[r2SCAN+D3(BJ)-ATM] ilmenite-type CaSnO3, rhenium atom occupying a tin lattice site, substituted fraction x = 1/8: net spin moment of the cell = 3 μB, largest spin moment on one atom = 1.729 μB
[r²SCAN] scheelite-type barium molybdate, point defect Cd_Mo, substituted fraction x = 1/4: net spin moment of the cell = 4 μB, largest spin moment on one atom = 0.871 μB